{"compound": "Ni₂TeSe₃", "space_group": "#166", "method": "r2SCAN+rVV10", "E_form [eV/atom]": -0.28}
{"compound": "Y₂PtTe(112̄0)", "space_group": "#160", "system": "film thickness 10.3 Å", "method": "DFT-PBEsol", "DOS within ~0.2 eV of EF [states/eV per atom]": 0.402}
{"compound": "SrZnAsF", "system": "(100) film, about 8 Å thick, with Sb for the outermost As", "method": "AM05", "computed band gap [eV]": 0.73}
{"compound": "CoNi₂Sn₄(110)", "space_group": "#12", "system": "film thickness 11.3 Å", "method": "hybrid DFT (HSE06)", "DOS within ~0.2 eV of EF [states/eV per atom]": 0.394}
{"compound": "GaAlAsSb", "space_group": "P-4m2", "system": "neutral Al vacancy (next to 4 As), 32-atom cell, from the pure elements", "method": "PET-OMat-S (machine-learned potential)", "formation energy E_f [eV]": 3.19}
{"compound": "Ni6Pd2Sn3Sb", "space_group": "Pmm2", "method": "DFT-PBEsol", "E_form [eV/atom]": -0.19}
{"compound": "MnNi₅(010)", "space_group": "#65", "system": "film thickness 10.5 Å", "method": "DFT (r2SCAN)", "remark": "doubtful", "surface energy [J/m2]": 2.52}
{"compound": "LaYGaAl", "space_group": "#216", "system": "neutral lanthanum antisite on the yttrium site, 32 atoms per supercell, pure elements as reference", "method": "hybrid DFT (HSE06)", "remark": "doubtful: it includes the strain energy of another functional's geometry", "formation energy E_f [eV]": 0.20}
{"compound": "LiBaBi", "space_group": "#194", "system": "neutral lithium monovacancy, 24 atoms per supercell", "method": "hybrid DFT (HSE06)", "computed widest band gap in the vicinity of the Fermi level [eV]": 0.985, "computed E_gap (HOMO-LUMO) [eV]": 0.000}
{"compound": "alpha-potassium tetrabromozincate", "system": "neutral potassium monovacancy (site 2 of 2), 28 atoms per supercell, pure elements as reference", "method": "DFT (r2SCAN)", "formation energy E_f [eV]": 5.10}
{"compound": "CaY₄Rh₅(110)", "space_group": "#123", "system": "film thickness 9.6 Å", "method": "optB88-vdW", "DOS within ~0.2 eV of EF [states/eV per atom]": 0.657}
{"compound": "Zr2Fe3Si", "space_group": "P63/mmc", "system": "(10-10) surface, 8.5 Å film", "method": "DFT (r2SCAN)", "DOS within ~0.2 eV of EF [states/eV per atom]": 0.662, "spin polarisation in the vicinity of the Fermi level [%]": -12.94, "maximum atom-resolved spin moment [μ_B]": 2.969}
{"compound": "Ta₅W₄Mo(101)", "space_group": "#123", "system": "film thickness 12.6 Å", "method": "PET-OMAD-S (machine-learned potential)", "surface energy [J/m2]": 3.45}
{"compound": "CoPt₂Ni(100)", "space_group": "#139", "system": "film thickness 7.5 Å", "method": "DFT-PBEsol", "surface energy [J/m2]": 2.52}
{"compound": "Ni3GeS2Se2", "space_group": "C2", "system": "Au substituting for Ni (site 2 of 2), 1 in 12", "method": "DFT (r2SCAN)", "DOS within ~0.4 eV of EF [states/eV per atom]": 0.755}
{"compound": "CaZnP(110)", "space_group": "#12", "system": "film thickness 7.4 Å", "method": "HSEsol", "computed band gap [eV]": 0.25}
{"compound": "CoAgAl₂(110)", "space_group": "#225", "system": "film thickness 4.2 Å", "method": "EAM (force field)", "surface energy [J/m2]": 1.03}
{"compound": "LaInAl", "space_group": "Pnma", "system": "Tl substituting for In, 25% Tl", "method": "r2SCAN+SOC", "DOS within ~0.4 eV of EF [states/eV per atom]": 0.632}
{"compound": "Ba₄Sr₃MgSi₄", "space_group": "#6", "method": "DFT (r2SCAN)", "mass density [g/cm^3]": 3.849, "mean distance to the closest neighbouring atom [Å]": 3.207, "lattice parameter along the a axis [Å]": 8.486, "cell length b [Å]": 5.100, "length of lattice vector c [Å]": 9.464, "conventional-cell β [deg]": 91.66}
{"compound": "Ta₄AlC₃ MAX phase", "system": "zirconium-for-aluminum substitution, 12.5% Zr doping", "method": "GAM", "DOS within ~0.4 eV of EF [states/eV per atom]": 0.333}
{"compound": "AgCuAl", "space_group": "P21/m", "system": "(010) surface, 11.0 Å film", "method": "DFT (r2SCAN)", "surface energy [J/m2]": 1.05}
{"compound": "Cu3Au-type Pt₃In", "system": "arsenic-for-indium substitution, substituted fraction x = 1/8", "method": "optB88-vdW", "DOS within ~0.4 eV of EF [states/eV per atom]": 0.633}
{"compound": "TaNb₃Mo(010)", "space_group": "#2", "system": "film thickness 10.3 Å", "method": "hybrid DFT (HSE06)", "remark": "doubtful: it includes the strain energy of another functional's geometry", "surface energy [J/m2]": 2.57}
{"compound": "HfTa3C4", "space_group": "I4/mmm", "system": "neutral Hf vacancy, 32-atom cell, from the pure elements", "method": "DFT-PBEsol", "formation energy E_f [eV]": 5.76}